compound & space group & case & method & ionization energy [eV] \\
\hline
Cu₂O₂S₂Sr₂Zn(101) slab & No. 139 & terminated by ZnO over S, from the bulk band edges & HSE06 & 5.06 \\
ferroelectric Bi₂Nb₂O₉Sr(100) slab & - & terminated by a half-occupied layer of O over Bi, from the bulk band edges & r2SCAN & 7.86 \\
yttrium zirconium fluoride (YZr₂F₁₁) & No. 72 & (100) surface plane, terminated by F (out of ZrF) over 2 F, Zr (out of ZrF) and 2 F, from the bulk band edges & HSE06 & 12.46 \\
ordered GaSb₀.₁₂₅As₀.₈₇₅(100) slab & No. 216 & terminated by a half-occupied layer of Ga over 4 As, from the bulk band edges & HSE06 & 4.50 \\
Ag2GeO3 & P212121 & (001) surface, ending in Ag over O, from the bulk band edges & r2SCAN & 6.42 \\
Ba₆Cl₂O₁₂PtRu₂(101̄0) slab & No. 164 & terminated by Ba₃OCl over O, from the bulk band edges & HSE06 & 4.46 \\
zinc iron aluminum oxide (ZnFeAlO₄) & No. 74 & (001) surface plane, terminated by a half-occupied layer of Al₂O₄ over Zn, from the bulk band edges & r2SCAN+U & 8.29 \\
Ca4ZrN4 & P-1 & (133) surface, ending in Ca4ZrN4 over Ca4ZrN4, from the bulk band edges & HSE06 & 3.03 \\
CoP₃Si₃(100) slab & No. 4 & terminated by Si over 2 P, Si and Si, from the bulk band edges & r2SCAN & 5.55 \\
Cs2KVF6 & R-3m & (01-12) surface, ending in F over 2 Cs, from the bulk band edges & HSE06 & 4.81 \\
strontium ruthenium tantalum oxide (SrRuTaO₆) & No. 149 & (0001) surface plane, terminated by a half-occupied layer of Sr over 3 O, from the bulk band edges & HSE06 & 5.16 \\
ScAlO3 perovskite & Pnma & (121) surface, ending in O over 2 O, O and O, from the bulk band edges & HSE06 & 8.36 \\
B₂BaH₁₁N(001) slab & No. 62 & terminated by H over 2 H, from the bulk band edges & HSE06 & 8.10 \\
CuLa₃S₇Si(112̄0) slab & No. 173 & terminated by a half-occupied layer of Cu₂Si₂S₂ over 2 S, from the bulk band edges & r2SCAN & 5.51 \\
β-AgO₃V(100) slab & No. 8 & terminated by a half-occupied layer of Ag over O and O, from the bulk band edges & HSE06 & 7.28 \\
Ca₂Bi intermetallic & No. 139 & (101) surface plane, terminated by a half-occupied layer of Ca over Ca and Bi, from the bulk band edges & HSE06 & 2.85 \\
potassium palladium selenide (K₂PdSe₂) & No. 71 & (001) surface plane, terminated by K over PdSe₂, from the bulk band edges & HSE06 & 2.84 \\
strontium indium tantalum oxide (Sr₂InTaO₆) & No. 12 & (111̄) surface plane, terminated by Sr₀.₅O₀.₅ (out of Sr₂O₂) over O, from the bulk band edges & r2SCAN & 5.35 \\
ordered Sb₂Se₁.₅S₁.₅(010) slab & No. 26 & terminated by S over Sb, S, Se and Sb, from the bulk band edges & HSE06 & 6.37 \\
Cd4TeSeS2 & I-42m & (110) surface, ending in Cd2TeSe over Cd, from the bulk band edges & HSE06 & 6.31 \\
rutile-type CoF₂(101) slab & - & terminated by F over Co, from the bulk band edges & r2SCAN+U & 7.20 \\
barium indium selenide (BaIn₂Se₄) & No. 70 & (011) surface plane, terminated by 4 Se over In, from the bulk band edges & HSE06 & 6.42 \\
MgSnF4 & P-1 & (001) surface, ending in Sn over 2 F, from the bulk band edges & r2SCAN & 6.12 \\
α-CuI₂O₆(100) slab & - & terminated by O over O and O, from the bulk band edges & r2SCAN & 7.05 \\